DFT results

r2SCAN meta-GGA predicts that a configurationally random alloy of ZrC1−xNx (x = 0.267) (Fm-3m, no. 225) has a formation enthalpy of -1.30 eV per atom. r2SCAN meta-GGA predicts that the (110) surface of YV2Al20 (Fd-3m) (ending in YVAl5 over 5 Al) has a work function φ of 4.15 eV. r2SCAN+rVV10 with HSE06 band edges predicts that phosphorus on the selenium site in triclinic CsSnSe3 (P-1, no. 2) (Wyckoff 2i, at 0.19 0.62 0.61 in direct coordinates) has a FWHM at room temperature of the luminescence from hole capture by a centre of charge -1 of 0.34 eV. r2SCAN meta-GGA predicts that aluminum dissolved at low concentration in orthorhombic HfPdSb (Pnma, no. 62) (remark: it replaces Sb) has an enthalpy of dissolution per solute atom at saturation of -0.41 eV and a relaxation volume ΔV_rel of -5.4 Å³ per solute atom.